the gas-phase dissociation HfH(NMe2)⁻ → Hf(NMe2) + H⁻ was studied in ωB97M-V//ωB97X-D3(BJ) (remark: not checked against measurements), where its D(0 K) equals 2.28 eV.
An In atom (bonded to 6 O; 3.83 Å from the defect) at an O vacancy (charge +2; the missing O was bonded to 1 In, 1 Ga and 2 Zn; nearest metals Zn at 1.9 Å, Ga at 2.0 Å, In at 2.0 Å, Zn at 2.7 Å and Zn at 3.7 Å) in amorphous In-Ga-Zn oxide (In:Ga:Zn = 2:1:1) was studied in HSE06 on r2SCAN geometries (remark: such values missed their lab check, which had only other elements; a learned potential made the glass; includes a lasting rearrangement of the glass), where its QCC C_Q for In-115 equals 179 MHz.
An O atom (neighbours Ga at 1.96 Å (which has 4 O), Zn at 2.01 Å (4 O), In at 2.05 Å (4 O); 1.81 Å from the defect) at an O vacancy (charge +2; the missing O was bonded to 3 In and 1 Ga; nearest metals Ga at 1.6 Å, In at 2.1 Å, In at 2.5 Å, In at 2.8 Å and In at 3.3 Å) in In-Ga-Zn oxide (amorphous, 4:1:1 metal atomic ratio) was studied in LAK ΔSCF on r2SCAN geometries (remark: not checked against measurements; a learned potential made the glass; without the cell's charged background, about 0.2 eV higher per unit of positive charge), where its ΔBE(O 1s) relative to the O mean in the defect-free film equals 0.33 eV.
BNB* → BN* + B* on Mo(321) was studied in optB88-vdW//rev-vdW-DF2 (remark: the same calculation in rev-vdW-DF2 missed its lab check; a lower path, on which other bonds change too, may exist), where its transition-state energy relative to the adsorbed reactant equals 0.51 eV.
The C-Si pair (C_O–Si_Hf) in monoclinic HfO2 (in its lowest form at each charge) was studied in DFT-r2SCAN (remark: its two charges lie on unlike sites or axes; not checked against measurements), where its (2+/2-) transition level above the valence band equals 2.58 eV, its pressure coefficient of ε(+2/-2) − E_V equals 16 meV/GPa and its ∂(E_CBM − ε(+2/-2))/∂P equals -10 meV/GPa.
Within ωB97M-V//ωB97X-D3(BJ), the breakup of free Ru(CO)(PF3)⁺ into the PF3⁺ fragment ion and its neutral partner Ru(CO) (remark: not checked against measurements) is found to have a D(0 K) of 5.75 eV.
Ethanol adsorbed on amorphous Al2O3 surface with an OH density of 7.2 nm⁻² (1.11 nm² cell) was studied in r2SCAN+rVV10 (remark: not checked against measurements; one patch of a glass that a learned potential made; the slab has a lower form), where its energy of molecular adsorption, with negative values meaning bound equals -1.18 eV.
Within DFT (LDA), HfO2 (polar orthorhombic Pca2₁) doped with Ca on 3.12% of the cation sublattice and charge-balanced by vacancies on 1.56% of O sites (clamped to the polar phase's (111) plane at 0% biaxial strain, in its own lowest orientation, one quasi-random Hf31CaO63 cell) (remark: not checked against measurements) is found to have an energy relative to the polar orthorhombic Pca2_1 film of 0.0 meV per formula unit.
Within PBEsol (partly with r2SCAN force constants) + T-matrix and Boltzmann transport, Al-site Hf in AlAs (charge +1, no free-carrier scattering) (remark: the same calculation in r2SCAN missed its lab check on dopants that give free carriers; the defect's scattering is probably a little low) is found to have a k_L (300 K, defect conc. 1e17 cm⁻³) of 69.8 W m-1 K-1, a phonon heat conductivity for 1 × 10¹⁸ defects per cubic centimetre at 300 K of 64.9 W m-1 K-1, a lattice thermal conductivity at 300 K for a defect concentration of 1 × 10¹⁹ cm⁻³ of 48.2 W m-1 K-1, a k_ph (300 K, defect conc. 1e20 cm⁻³) of 22.7 W m-1 K-1 and a k_L (300 K, defect conc. 1e21 cm⁻³) of 7.59 W m-1 K-1.
Within DFT-HSE06, a Zr interstitial in monoclinic ZrO2 (space group P2_1/c) (charge +3, spin 1/2, about C1 symmetry, nucleus: Zr with 7 O at 2.01 to 2.26 Å, 2.96 Å from the atom with the most spin) (remark: hardly checked against measurements for such a metal; the orbital term is left out, and may be large; the isotropic part lacks core polarization) is found to have a b(⁹¹Zr) (axial hf coupling, A∥ = a + 2b) of -1.17 MHz.
Within r2SCAN molecular dynamics, one impact of a neutral 25 eV Ar atom on bare W(110) (incident along the normal, on a line that passes 0.87 Å from W at the top and 0.84 Å from W 2.1 Å below the top, slab at 0 K) (remark: one trajectory, not a mean) is found to have a depth of the lowest point of the Ar trajectory below the topmost target atom (negative above it) of -1.12 Å, a minimum projectile–W distance along the trajectory of 1.60 Å and a maximum recoil energy of any W target atom of 6.98 eV.
ScAu4 (space group I4/m) was studied in r2SCAN + Boltzmann transport with electron-phonon scattering (remark: this method missed its lab check), where its ρ_ph along the a axis at 295 K equals 10.9 μΩ·cm, its electrical resistivity due to phonon scattering at 295 K, current along c equals 11.1 μΩ·cm, its phonon-limited ρ (295 K, from direction-averaged σ) equals 10.9 μΩ·cm and its electron mean free path λ at 295 K, from the ρλ product and the phonon-limited resistivity equals 15.2 nm.
Bis(cyclopentadienyl)ruthenium adsorbed on a full inhibitor layer of aniline (bound by aniline → C6H6N* + ½ H2; 5.4 per nm²), less one molecule per cell, on pristine Cu(111) (1.48 nm² cell, gas at 10 Pa) was studied in transition-state theory on r2SCAN+rVV10 (remark: not checked against measurements; with estimated vibrations), where its log10 of the equilibrium site occupancy (fraction of sites) by the intact molecule at 250 °C, neglecting reactions equals -7.4.
Within PBE0-D3(BJ)//ωB97X-D3(BJ), the gas-phase dissociative electron attachment e⁻ + SiFBrI2 → SiFBrI + I⁻ (remark: not checked against measurements) is found to have a thermochemical reaction threshold ΔE(0 K) of 0.04 eV.
The reaction Ru(tmm)(CO)3 → Ru(tmm)(CO)2* + CO* (Ru(tmm)(CO)3 = tricarbonyl(trimethylenemethane)ruthenium) at a full inhibitor layer of aniline (bound by aniline → C6H6N* + ½ H2; 4.5 per nm²) on bare (100) face of TiN (1.78 nm² cell) was studied in r2SCAN+rVV10 (remark: not checked against measurements; from a constrained structure, not a true saddle; its electronic state is in doubt; the inhibitors move aside, over an unknown barrier), where its E_TS relative to the separated reactants equals 4.18 eV, its reaction barrier from the adsorbed state equals 4.60 eV and its change in transition-state energy on inhibition, inhibited minus uninhibited, most favourable site on each surface equals 4.95 eV.
Within ωB97M-V//ωB97X-D3(BJ), the gas-phase ion-pair formation e⁻ + SnMeCl → SnCl⁺ + CH3⁻ + e⁻ (remark: not checked against measurements) is found to have a thermochemical reaction threshold ΔE(0 K) of 9.48 eV.
the reaction Al(C2H5)2(Cp)* → Al(C2H5)(Cp)* + C2H5* on Al-terminated RuAl(100) was studied in harmonic transition-state theory on rev-vdW-DF2 (remark: this method missed its lab check on barriers), where its log10 k_f(200 °C) in s⁻¹ equals 4.6, its log10 k_f(300 °C) in s⁻¹ equals 6.1, its log10 k_f(400 °C) in s⁻¹ equals 7.1, its lg(k_rev/s⁻¹) at 300 °C, site-normalised, unit coverages equals 6.3 and its reactive sticking coefficient at 300 °C (log10) equals 0.0.
Within DFT-r2SCAN, a Ga atom (bonded to 4 O; 2.50 Å from the defect) at interstitial H (charge -1; as H on metal; nearest metals Ga at 1.5 Å, Zn at 2.3 Å, Ga at 2.5 Å, Ga at 2.9 Å and Zn at 3.0 Å) in amorphous InGaZnO4 (remark: such values missed their lab check; a learned potential made the glass; the structure isn't a minimum in HSE06; usually not the lowest form at this charge) is found to have a NQCC C_Q for Ga-71 of -23.3 MHz and a quadrupolar asymmetry parameter η_Q of 0.56.
Within scalar-relativistic PBE0, a neutral Tl atom interacting with a second neutral Tl atom in vacuum (lowest electronic state found, relative to the separate atoms) (remark: not checked against measurements) is found to have an interaction energy at a separation of 1 Å of 415.7 eV and an interaction energy at a separation of 1.1 Å of 268.6 eV.
Within ωB97M-V//ωB97X-D3(BJ), gaseous MnBr(CO)2 (name: bromodicarbonylmanganese) is found to have a contribution of manganese 3d atomic orbitals to the molecular orbital that loses an electron on vertical ionization of 47 %, a contribution of carbon 2p atomic orbitals to the molecular orbital that loses an electron on vertical ionization of 28 %, a contribution of oxygen 2p atomic orbitals to the molecular orbital that loses an electron on vertical ionization of 17 % and a r_rms (ionized orbital, vertical ionization) of 1.8 Å.
Within RPBE//rev-vdW-DF2, the loss of one H atom from adsorbed NH3 to the Ru(10-15) surface, leaving NH2* and H*, at a C2H5 precoverage of 5.9 per nm² (1.35 nm² cell) (remark: the layer rearranges into a lower form than its reference; the layer has a lower arrangement that the search missed; the layer rearranges into a higher form than its reference, and a lower one may exist; the search may have missed a lower arrangement of the layer) is found to have a reverse barrier height, E_b,rev, from products at infinite separation on the surface of 1.47 eV.
Within rev-vdW-DF2 on r2SCAN+rVV10 geometries, the reaction B-O + H2O → B-OH + H-O of one molecule with one B-O bond in Si30B8O72 glass (a borosilicate with cation ratio B:Si = 4:15) (at one 1.36 Å bond picked as typical, with the attacked B bonded to 3 O, and the leaving O to 1 B and 1 Si at an angle of 150° to the bond) (remark: barely checked against measurements; the glass is a bond-switching model; probably about 0.2 eV too low, to judge by coupled cluster on molecules) is found to have an E_TS (vs. free gas + empty glass) of 0.57 eV and an E_act with respect to the molecule's most favorable state next to the bond of 1.09 eV.
Within ωB97M(2) with measured sublimation enthalpies and rev-vdW-DF2's formation energy of the solid, the reaction 3 Al(N(CH3)2)3(g) + Sc(N(CH3)2)3(g) → Al3Sc(s) + 12 CH3NCH2(g) + 6 H2(g) (remark: the same calculation in ωB97M-V missed its lab check) is found to have a reaction enthalpy at 298 K of 14.78 eV.
An S atom (in F3S; bonded to 3 F, and to 3 Ir of the surface) of reacted SF4 (split into F3S (on Ir) and F (on Ir)) on bare Ir(111) (coverage 0.98 per nm²) was studied in RPBE ΔSCF on r2SCAN+rVV10 geometries (remark: not checked against measurements; other products may be lower), where its S 2p3/2 binding energy shift relative to S bonded to 4 F in gas-phase SF4, with the work function of the adsorbate-free surface added equals -5.59 eV.
Within r2SCAN+rVV10, the etch step (*Ge)(*GeH)(*Si)Si(OH) + HF(g) + H2O(g) → (*Ge)(*GeH)SiF(OH) + *SiH + H2O(g) (HF breaking the Si-Si back bond, with H2O as the proton's relay) on Si0.5Ge0.5(100) fully covered by OH–Si–Ge–H dimers, with the adsorbates on alternating sides of the row (at the Si that starts bonded to O at 1.66, Si at 2.36, Ge at 2.40 and Ge at 2.47 Å, whose 2.36 Å bond breaks, 1.22 nm² cell) (remark: one random arrangement of the alloy) is found to have a ΔZPE for co-adsorption of both molecules prior to reaction of 0.21 eV.
Within r2SCAN + Boltzmann transport with electron-phonon scattering, HfCu2P2 (space group P-3m1) (remark: this method missed its lab check on Hall coefficients for a constant mean free path) is found to have a weak-field ordinary Hall coefficient at 295 K with the magnetic field along the a axis of -3.10 ×10⁻¹⁰ m³/C, a 295 K low-field ordinary Hall coefficient (B along c, electrons negative, holes positive) of 24.9 ×10⁻¹⁰ m³/C, an orientation-averaged normal Hall coefficient at 295 K (low field, negative for n-type conduction) of 6.24 ×10⁻¹⁰ m³/C and a phonon-limited μ_H at 295 K (from directional averages) of 25 cm2/V·s.
the Σ11 (332)[1-10] symmetric tilt grain boundary in diamond-cubic Ge was studied in DFT-r2SCAN (remark: not checked against measurements; may not be converged; may depend on the cell's size), where its work of separation (W_sep) equals 2.08 J m-2.
Within r2SCAN ΔSCF on r2SCAN+rVV10 geometries, a surface N atom (bonded to 2 H and Si, and to In of the adsorbate; 0.9 Å below the adsorbate-free surface's top heavy atom) beside intact adsorbed InMe3 on amorphous Si3N4 with 4.3 NH2 and 4.3 NH per nm² (coverage 0.86 per nm²) (remark: its lab check passed, but had no case like this; one small patch, and a learned potential made the glass; the surface is metastable, as it has a lower form; at best metastable, as a reacted form is lower) is found to have an E_B(N 1s) (adsorbate-free surface E_vac = 0, calibrated to one experimental line) of 402.85 eV, a N 1s chemical shift referenced to the substrate's own N 1s line of 1.83 eV, a N 1s core-level shift excluding final-state screening, relative to the same line of the substrate of 1.31 eV and a final-state contribution to the N 1s core-level shift relative to the substrate peak of 0.52 eV.
gaseous Ir(OMe)3 (name: trimethoxoiridium) was studied in binary-encounter-Bethe (BEB) theory on Hartree-Fock orbitals with an ωB97M-V threshold (remark: not checked against measurements; Hartree-Fock's electronic state may differ from DFT's), where its Maxwellian EII rate coefficient at kT_e = 2 eV equals 4.9e-16 m³/s, its Maxwellian EII rate coefficient at kT_e = 3 eV equals 3.4e-15 m³/s, its Maxwellian EII rate coefficient at kT_e = 5 eV equals 2.1e-14 m³/s and its Maxwellian EII rate coefficient at kT_e = 10 eV equals 1.1e-13 m³/s.
Within LAK, Y2CuGe6 (space group Amm2) (r2SCAN structure, axes b < a < c) is found to have a ⟨v_F⟩ of 8.08 ×10⁵ m/s.
A Zn atom (bonded to 4 O at 1.91 to 2.14 Å) in In-Ga-Zn oxide (amorphous, 5:1:6 metal atomic ratio) (defect-free, quenched sample 4) was studied in r2SCAN with semicore states (remark: such values missed their lab check; a learned potential made the glass), where its nuclear quadrupole coupling constant C_Q of ⁶⁷Zn equals 28.7 MHz.
Within DFT-r2SCAN, Be4B (space group P4/nmm) (r2SCAN structure) is found to have a ⟨v_F⟩ of 12.4 ×10⁵ m/s.